[r2SCAN+rVV10] trirutile NiTa2O6 (100) surface, d_slab = 9.5 Å: electron affinity = 5.39 eV
[hybrid DFT (HSE06)] CdCl2-type CoCl2, 2D slab, 3-layer-thick film: electron affinity = 4.03 eV